Computed values

crystal & space group & theory & volume [Å³ per atom] \\
\hline
yttrium thorium nitride Y$_4$ThN$_5$ & #87 & DFT (r2SCAN) & 15.2 \\
sodium gold arsenide Na$_2$AuAs & #63 & r2SCAN+rVV10 & 22.0 \\
calcium hafnium nitride CaHf$_2$N$_3$ & #164 & DFT (r2SCAN) & 12.5 \\
HfZrSe$_3$S & #156 & hybrid DFT (HSE06) & 27.6 \\